Simulation summary

RPBE ΔSCF on r2SCAN+rVV10 geometries run on uncovered (110) face of molybdenum, surface Mo atom (bonded to 10 Mo, and to N and Ta of the adsorbate; 0.2 Å above the adsorbate-free surface's top heavy atom) beside the adsorbed product of the step Ta(NMe2)5 → Ta(NMe2)4* + NMe2*, 0.89 nm⁻² coverage (remark: its lab check passed, but had no case like this; the product may have lower forms) finished: Mo 3d5/2 core-level binding energy (CLBE, Fermi-level reference, aligned to one measured peak) = 227.74 eV, Mo 3d5/2 CLS relative to the substrate component = -0.16 eV
PBEsol ΔSCF on r2SCAN+rVV10 geometries run on Si(100)-(2×1), with one OH and one H on each dimer, and every OH on the same side of the row, Mo atom (in Cl2MoO2; bonded to 2 O and 2 Cl, and to Si of the surface) of reacted MoO2Cl2 (inserted into a surface Si-Si bond), coverage 0.85 per nm² (remark: its lab check passed, but had no case like this; its calibration, in a metal, may not carry over; other products may be lower; less sure, as electrons probably drifted into a level that the hole pulls down; functionals disagree widely; less sure for a transition metal in a compound) finished: Mo 3d5/2 BE (vs. E_vac of the adsorbate-free surface, one-point calibration to experiment) = 234.53 eV